According to r2SCAN+rVV10, Ag2 Ba1 S1 Se3 Si1 [Cm, #8] has a mean Bader charge (Ag) of 0.34 e, a mean Bader charge (Ba) of 1.50 e, a mean Bader charge (Si) of 2.37 e, a mean Bader charge (Se) of -1.10 e and a mean Bader charge (S) of -1.25 e.

At the r2SCAN meta-GGA level, Al4 Gd3 O12 Sm1 [Pm, #6] shows a mean Bader charge (Sm) of 2.19 e, a mean Bader charge (Gd) of 2.16 e, a mean Bader charge (Al) of 2.59 e and a mean Bader charge (O) of -1.59 e.

According to r2SCAN meta-GGA, Au1 Mo5 Ta6 [Immm, #71] has a mean Bader charge (Ta) of 0.72 e, a mean Bader charge (Mo) of -0.54 e and a mean Bader charge (Au) of -1.57 e.

According to r2SCAN+rVV10, P2 Rb4 Se9 [C2/c, #15] has a mean Bader charge (Rb) of 0.82 e, a mean Bader charge (P) of 0.52 e and a mean Bader charge (Se) of -0.48 e.

According to r2SCAN meta-GGA, NaTeO2Cl [P21/m] has a mean Bader charge (Na) of 0.89 e, a mean Bader charge (Te) of 2.36 e, a mean Bader charge (Cl) of -0.77 e and a mean Bader charge (O) of -1.24 e.

According to r2SCAN meta-GGA, Cu2 Ge1 P1 Sr1 [I4mm, #107] has a mean Bader charge (Sr) of 1.38 e, a mean Bader charge (Cu) of 0.03 e, a mean Bader charge (Ge) of -0.44 e and a mean Bader charge (P) of -1.00 e.

At the r2SCAN meta-GGA level, Ge1 Mn1 Ti1 [P6̄2m, #189] shows a mean Bader charge (Ti) of 1.28 e, a mean Bader charge (Mn) of 0.20 e and a mean Bader charge (Ge) of -1.48 e.

According to r2SCAN meta-GGA, Al3 C1 Ni9 [P4/mmm, #123] has a mean Bader charge (Ni) of -0.52 e, a mean Bader charge (Al) of 1.89 e and a mean Bader charge (C) of -0.99 e.

According to r2SCAN+rVV10, C₄H₁₀Cl₂CuN₂O₄ [C2/c, #15] has a mean Bader charge (N) of -1.33 e, a mean Bader charge (H) of 0.40 e, a mean Bader charge (Cu) of 1.15 e, a mean Bader charge (C) of 0.94 e, a mean Bader charge (O) of -1.24 e and a mean Bader charge (Cl) of -0.64 e.

At the r2SCAN meta-GGA level, Al1 Cr1 Ir1 Mn1 [F4̄3m, #216] shows a mean Bader charge (Cr) of 0.43 e, a mean Bader charge (Mn) of 0.60 e, a mean Bader charge (Ir) of -2.85 e and a mean Bader charge (Al) of 1.82 e.

According to r2SCAN+rVV10, Cr1 O3 [C2/c, #15] has a mean Bader charge (Cr) of 2.19 e and a mean Bader charge (O) of -0.73 e.

According to r2SCAN meta-GGA, Cu3 Te2 [P4mm, #99] has a mean Bader charge (Cu) of 0.21 e and a mean Bader charge (Te) of -0.31 e.

At the r2SCAN meta-GGA level, O7 Si2 Yb1 Zr1 [C2, #5] shows a mean Bader charge (Yb) of 1.76 e, a mean Bader charge (Zr) of 2.68 e, a mean Bader charge (Si) of 3.33 e and a mean Bader charge (O) of -1.59 e.

According to r2SCAN meta-GGA, Er11 In6 Si4 [I4/mmm, #139] has a mean Bader charge (Er) of 1.44 e, a mean Bader charge (In) of -1.25 e and a mean Bader charge (Si) of -2.10 e.

According to r2SCAN meta-GGA, Ga1 Ni5 Sc12 [Immm, #71] has a mean Bader charge (Sc) of 1.13 e, a mean Bader charge (Ni) of -2.19 e and a mean Bader charge (Ga) of -2.59 e.

At the r2SCAN meta-GGA level, Al4 Cu3 Ga1 Y2 [P4̄m2, #115] shows a mean Bader charge (Y) of 1.66 e, a mean Bader charge (Cu) of -2.08 e, a mean Bader charge (Ga) of -1.43 e and a mean Bader charge (Al) of 1.09 e.